Simulation summary

[r²SCAN] Li₂AlIrO₄ in P2/m (remark: doubtful): hole effective mass (harmonic mean over directions) = 2.315 m₀
[WC] LiTaOsPb in F-43m: hole effective mass (harmonic mean over directions) = 0.487 m₀, VRH shear modulus G = 63.11 GPa, isotropic Young's modulus in the Voigt–Reuss–Hill (VRH) scheme = 168.7 GPa, C11 = 229.1 GPa, C12 = 143.3 GPa
[EV93] Sr₄H₃F₅ in P-43m: hole effective mass (harmonic mean over directions) = 5.564 m₀
[GGA-PBEsol] CdHfN₂ in P3m1: hole effective mass (harmonic mean over directions) = 0.350 m₀, VRH shear modulus G = 61.96 GPa, isotropic Young's modulus in the Voigt–Reuss–Hill (VRH) scheme = 166.8 GPa, C11 = 323.7 GPa, C12 = 113.1 GPa
[PBEsol+D3(BJ)] CsLiTe in P4/nmm: hole effective mass (harmonic mean over directions) = 0.639 m₀
[TASK] KBaBi in F-43m (remark: doubtful): hole effective mass (harmonic mean over directions) = 1.436 m₀
[r²SCAN] K₂LiScI₅Br in Cm (remark: doubtful): hole effective mass (harmonic mean over directions) = 1.348 m₀
[r2SCAN+SOC] Zn₃Hg₃Se₂S₄ in Cm: hole effective mass (harmonic mean over directions) = 0.231 m₀
[DFT-LDA] RbKAuSb in P2₁/m (remark: doubtful): hole effective mass (harmonic mean over directions) = 2.064 m₀
[r2SCAN+D3(BJ)-ATM+SOC] YInSbAsO₈ in I-4m2: hole effective mass (harmonic mean over directions) = 1.879 m₀
[TM] ordered Mg₀.₂₅Zn₀.₇₅F₂ in Immm (remark: doubtful): hole effective mass (harmonic mean over directions) = 2.424 m₀
[optPBE-vdW] ordered KLiTe₀.₇₅Se₀.₂₅ in Pm: hole effective mass (harmonic mean over directions) = 0.676 m₀, alloy formation enthalpy from the Pnma parent compounds KLiTe and KLiSe = 8.216 meV atom⁻¹
[GGA-PBEsol] Ga₂AlP₂As in Imm2: hole effective mass (harmonic mean over directions) = 0.242 m₀, VRH shear modulus G = 47.46 GPa, isotropic Young's modulus in the Voigt–Reuss–Hill (VRH) scheme = 118.9 GPa, ν_VRH = 0.252, estimated Vickers hardness (empirical correlation) = 7.167 GPa
[r²SCAN] Sr6SnS8 in Fm-3m: hole effective mass (harmonic mean over directions) = 0.669 m₀
[LDA (VWN)] RbIrS₂ in P-3m1: hole effective mass (harmonic mean over directions) = 0.901 m₀
[r2SCAN+rVV10] ZnGa₄As₄S in R3m: hole effective mass (harmonic mean over directions) = 0.168 m₀
[r²SCAN] LiHfNO in Pmmn (remark: doubtful): hole effective mass (harmonic mean over directions) = 0.429 m₀
[optB88-vdW] RbAlSi in P-6m2 (remark: doubtful): hole effective mass (harmonic mean over directions) = 0.243 m₀
[GGA-PBEsol] In₂GaAl₃P₆ in P-4m2: hole effective mass (harmonic mean over directions) = 0.263 m₀, VRH shear modulus G = 41.05 GPa, isotropic Young's modulus in the Voigt–Reuss–Hill (VRH) scheme = 105.1 GPa, C11 = 143.4 GPa, C12 = 35.09 GPa
[GGA-PBEsol] Sc₂Sn₂O₇ in C2/m (remark: doubtful): hole effective mass (harmonic mean over directions) = 2.351 m₀
[GGA-PBEsol] AlGa₂B₂P₅ in Imm2 (remark: doubtful: the gap is so narrow that the bands may be inverted): hole effective mass (harmonic mean over directions) = 0.413 m₀
[GGA-PBEsol] ordered Hg₀.₂₅Mg₀.₇₅S₀.₅Te₀.₅ in P3m1: hole effective mass (harmonic mean over directions) = 0.228 m₀, VRH shear modulus G = 13.78 GPa, isotropic Young's modulus in the Voigt–Reuss–Hill (VRH) scheme = 37.40 GPa, C11 = 66.04 GPa, C12 = 37.17 GPa
[AK13] ordered Sn₀.₅Ge₁.₅SiN₄ in R3m: hole effective mass (harmonic mean over directions) = 0.849 m₀
[r²SCAN] Hg₂Zn₃CdSe₆ in P1: hole effective mass (harmonic mean over directions) = 0.181 m₀, maximum zone-centre phonon frequency ω_max of the modelled cell = 215.2 cm-1, alloy formation enthalpy from the Cc parent compounds HgZn₂Se₃ and HgCd₂Se₃ = 5.316 meV atom⁻¹